Simulation summary

compound & symmetry & case & theory & remark & energy per atom referenced to the Pmm2 structure [meV/atom] \\
\hline
cubic TiMo & Pm-3m & - & PET-MAD-S 1.6 (machine-learned potential) & - & 45.27 \\
tetragonal Pb$_{2}$ZrSnO$_{6}$ & P4mm & - & DFT-r2SCAN & doubtful: it includes the strain energy of another functional's geometry & -5.80 \\
orthorhombic Pb$_{2}$ZrTiO$_{6}$ & Pmm2 & initial symmetry Pm & PW91 & doubtful: it includes the strain energy of another functional's geometry & -0.18 \\
rhombohedral ordered Mg$_{0.5}$Zn$_{0.5}$O & R-3m & - & rigid-ion Morse (force field) & - & -0.57 \\
Sr2SnPbO6 & P4mm & - & DFT-r2SCAN & doubtful: it includes the strain energy of another functional's geometry & 0.57 \\
rhombohedral TiNbN$_{2}$ & R-3m & - & DFT (LDA) & doubtful: it includes the strain energy of another functional's geometry & -127.7 \\
Pb2HfTiO6 & R3m & - & revPBE & doubtful: it includes the strain energy of another functional's geometry & 10.95 \\
tetragonal Nb$_{2}$O$_{5}$ & I4/mmm & - & PBE+D2 & doubtful: it includes the strain energy of another functional's geometry & 136.2 \\
Ta2O5 & I4/mmm & - & DFT-PBE & - & 77.61 \\